1. tetragonal OPt: HSE06 + SOC S (undoped, 600 K) 253 uV/K, S (undoped, 900 K) 121 uV/K
2. F6Hg2U in #162: r2SCAN+rVV10 electric field gradient (EFG) Vzz at mercury nuclei 2.04 ×10²¹ V/m², asymmetry parameter of the electric field gradient at Hg 0.00, unsigned quadrupole coupling constant (QCC) of Hg 19.1 MHz, highest pure quadrupole resonance frequency of mercury 9.56 MHz
3. F6HgSb in #132: r2SCAN shifted to the HSE06 gap 589 nm refractive index 0.70
4. PtSb2Y5 in #62: r2SCAN+rVV10 electric field gradient (EFG) Vzz at platinum nuclei 20.2 ×10²¹ V/m², asymmetry parameter of the electric field gradient at Pt 0.55
5. cubic CuI(100) deposited on tetragonal CdSnAs2(100), lattice match 2: r2SCAN+rVV10 dipole at the interface 0.58 eV
6. Ag2CdGeTe3Se in Cm: GW (G0W0@HSE06) computed minimum vertical gap between the valence and conduction bands 0.90 eV, bandgap calculated with spin–orbit coupling (SOC) 0.74 eV, computed direct gap Eg,dir with spin-orbit coupling included 0.80 eV
7. AgF3Rb in #140: DFT-r2SCAN wavelength of the reflectance dip 630 nm, R_min at the reflectivity dip 60 %
8. SiO2(amorphous)/HfO2(largely crystalline) with a layer of AlO_x: DFT-r2SCAN (remark: a learned potential made the glass) Vt shift 0.183 V
9. Br4HV in #15: r2SCAN + SOC magnetocrystalline anisotropy constant 0.021 MJ/m³, anisotropy energy E_ani 0.023 meV per magnetic atom
10. inverse spinel CoFe2O4 in #74: revPBE Co spin moment 2.42 μB, Fe spin moment 3.55 μB
11. R3m GeTe(11-20) on I-42m Cu2HgGeS4(110): r2SCAN+rVV10 with HSE06 band edges (remark: this method missed its lab check) valence-band offset (GeTe minus Cu2HgGeS4) 0.43 eV, conduction-band offset (GeTe minus Cu2HgGeS4) -0.07 eV
12. Au2In3Mg3Rh in #189: DFT-r2SCAN electric field gradient (EFG) Vzz at gold nuclei 19.5 ×10²¹ V/m², asymmetry parameter of the electric field gradient at Au 0.00, unsigned quadrupole coupling constant (QCC) of Au 258 MHz, highest pure quadrupole resonance frequency of gold 129 MHz